- Co2NiPd (P4/nmm): r2SCAN Co 3d PDOS at E_F (states/eV/Co atom) 0.84, Ni 3d PDOS at E_F (states/eV/Ni atom) 0.61, Pd 4d PDOS at E_F (states/eV/Pd atom) 0.43
- AgGa2Sc2 (P4/mbm, #127): r2SCAN Sc 3d PDOS at E_F (states/eV/Sc atom) 0.98, Ag 4d PDOS at E_F (states/eV/Ag atom) 0.089, Ga 4s PDOS at E_F (states/eV/Ga atom) 0.029, Ga 4p PDOS at E_F (states/eV/Ga atom) 0.31
- Sn6SbSe3S2 (C2/m): r2SCAN+rVV10 Sn 5s PDOS at E_F (states/eV/Sn atom) 0.12, Sn 5p PDOS at E_F (states/eV/Sn atom) 0.14, Sb 5s PDOS at E_F (states/eV/Sb atom) 0.019, Sb 5p PDOS at E_F (states/eV/Sb atom) 0.50, Se 4p PDOS at E_F (states/eV/Se atom) 0.24, S 3p PDOS at E_F (states/eV/S atom) 0.13
- FeSi2V (Immm, #71): r2SCAN V 3d PDOS at E_F (states/eV/V atom) 0.87, Fe 3d PDOS at E_F (states/eV/Fe atom) 0.64, Si 3p PDOS at E_F (states/eV/Si atom) 0.089
- BiHf2Pt9 (P4/mmm, #123): r2SCAN Hf 5d PDOS at E_F (states/eV/Hf atom) 0.19, Pt 5d PDOS at E_F (states/eV/Pt atom) 0.19, Bi 6s PDOS at E_F (states/eV/Bi atom) 0.087, Bi 6p PDOS at E_F (states/eV/Bi atom) 0.74
- BaCu2Sr2 (P4/mbm, #127): r2SCAN Ba 5d PDOS at E_F (states/eV/Ba atom) 0.94, Sr 4d PDOS at E_F (states/eV/Sr atom) 0.45, Cu 3d PDOS at E_F (states/eV/Cu atom) 0.037
- Fe3Si (Pm-3n, #223): r2SCAN Fe 3d PDOS at E_F (states/eV/Fe atom) 0.38, Si 3p PDOS at E_F (states/eV/Si atom) 0.24
- N3Sc4Zn (P6_3/mmc, #194): r2SCAN Zn 3d PDOS at E_F (states/eV/Zn atom) 0.008, Sc 3d PDOS at E_F (states/eV/Sc atom) 0.57, N 2p PDOS at E_F (states/eV/N atom) 0.031
- As4GaLa2Pd3 (P-4m2, #115): r2SCAN As 4p PDOS at E_F (states/eV/As atom) 0.45
- Y2NiSn6 (Cmmm): r2SCAN Y 4d PDOS at E_F (states/eV/Y atom) 0.48, Ni 3d PDOS at E_F (states/eV/Ni atom) 0.27, Sn 5s PDOS at E_F (states/eV/Sn atom) 0.029, Sn 5p PDOS at E_F (states/eV/Sn atom) 0.23
- Au5Ca2Ga2 (P4/mmm, #123): r2SCAN Ca 3d PDOS at E_F (states/eV/Ca atom) 0.28, Au 5d PDOS at E_F (states/eV/Au atom) 0.065, Ga 4s PDOS at E_F (states/eV/Ga atom) 0.065, Ga 4p PDOS at E_F (states/eV/Ga atom) 0.40
- Sb3Se2 (R-3m, #166): r2SCAN+rVV10 Sb 5s PDOS at E_F (states/eV/Sb atom) 0.15, Sb 5p PDOS at E_F (states/eV/Sb atom) 0.33, Se 4p PDOS at E_F (states/eV/Se atom) 0.70
- Ni2ScYZn (Imm2, #44): r2SCAN Y 4d PDOS at E_F (states/eV/Y atom) 0.63, Sc 3d PDOS at E_F (states/eV/Sc atom) 0.74, Ni 3d PDOS at E_F (states/eV/Ni atom) 0.31, Zn 3d PDOS at E_F (states/eV/Zn atom) 0.011
- PtS2Sc6Se3 (C2/m, #12): r2SCAN Pt 5d PDOS at E_F (states/eV/Pt atom) 0.11, Sc 3d PDOS at E_F (states/eV/Sc atom) 0.82, Se 4p PDOS at E_F (states/eV/Se atom) 0.077, S 3p PDOS at E_F (states/eV/S atom) 0.039
- DyLiSn (P6_3mc, #186): r2SCAN Dy 5d PDOS at E_F (states/eV/Dy atom) 0.41, Sn 5s PDOS at E_F (states/eV/Sn atom) 0.002, Sn 5p PDOS at E_F (states/eV/Sn atom) 0.082
- LaMg3 (P6_3/mmc, #194): r2SCAN La 5d PDOS at E_F (states/eV/La atom) 2.20, La 4f PDOS at E_F (states/eV/La atom) 0.086
- B4Br5La4 (C2/m, #12): r2SCAN+rVV10 La 5d PDOS at E_F (states/eV/La atom) 0.084, La 4f PDOS at E_F (states/eV/La atom) 0.023, B 2p PDOS at E_F (states/eV/B atom) 0.052, Br 4p PDOS at E_F (states/eV/Br atom) 0.004
- CaCo2Ga9 (P6/mmm): r2SCAN Ca 3d PDOS at E_F (states/eV/Ca atom) 0.14, Co 3d PDOS at E_F (states/eV/Co atom) 0.24, Ga 4s PDOS at E_F (states/eV/Ga atom) 0.018, Ga 4p PDOS at E_F (states/eV/Ga atom) 0.11
- Al3Mn3V2 (Immm, #71): r2SCAN V 3d PDOS at E_F (states/eV/V atom) 0.41, Mn 3d PDOS at E_F (states/eV/Mn atom) 0.52, Al 3p PDOS at E_F (states/eV/Al atom) 0.21
- Mn5NiS8 (F-43m, #216): r2SCAN Ni 3d PDOS at E_F (states/eV/Ni atom) 0.52, Mn 3d PDOS at E_F (states/eV/Mn atom) 0.29, S 3p PDOS at E_F (states/eV/S atom) 0.25
- AuHfPd (Cmmm, #65): r2SCAN Hf 5d PDOS at E_F (states/eV/Hf atom) 0.39, Pd 4d PDOS at E_F (states/eV/Pd atom) 0.076, Au 5d PDOS at E_F (states/eV/Au atom) 0.031
- NbVGaC (P-6m2): r2SCAN Nb 4d PDOS at E_F (states/eV/Nb atom) 0.49, V 3d PDOS at E_F (states/eV/V atom) 1.13, Ga 4s PDOS at E_F (states/eV/Ga atom) 0.004, Ga 4p PDOS at E_F (states/eV/Ga atom) 0.14, C 2p PDOS at E_F (states/eV/C atom) 0.052
- NiSbY2 (Pnma, #62): r2SCAN Y 4d PDOS at E_F (states/eV/Y atom) 0.94, Ni 3d PDOS at E_F (states/eV/Ni atom) 0.51, Sb 5s PDOS at E_F (states/eV/Sb atom) 0.016, Sb 5p PDOS at E_F (states/eV/Sb atom) 0.17
- Y2AlSn2 (P4/mbm): r2SCAN Y 4d PDOS at E_F (states/eV/Y atom) 0.62, Al 3p PDOS at E_F (states/eV/Al atom) 0.19, Sn 5s PDOS at E_F (states/eV/Sn atom) 0.076, Sn 5p PDOS at E_F (states/eV/Sn atom) 0.28